With r2SCAN, we obtain for Ga2 Na2 S2 Se1 (space group C2/m) a distance to the next valence band of 0.91 eV.
With r²SCAN+rVV10, we obtain for Cl5 Rb2 Se1 Ta1 (space group I4mm) a distance to the next valence band of 0.00 eV.
Calculations on Sr4CaH10 (space group R-3m) with r2SCAN yield a distance to the next valence band of 0.60 eV.
With r2SCAN, we obtain for KHoCr2O8 (potassium holmium chromium oxide) (space group P-3m1) a distance to the next valence band of 0.05 eV.
Calculations on Na4H3Cl (space group R-3m) with r2SCAN yield a distance to the next valence band of 0.07 eV.
With r2SCAN, we obtain for Ca2HgO2Cl2 (space group C2/m) a distance to the next valence band of 0.00 eV.
With r2SCAN, we obtain for YCuS2 (yttrium copper sulfide) (space group Pnma) a distance to the next valence band of 0.00 eV.
With r2SCAN, we obtain for Al2 Ge1 O6 Pb1 (space group C2/c) a distance to the next valence band of 0.00 eV.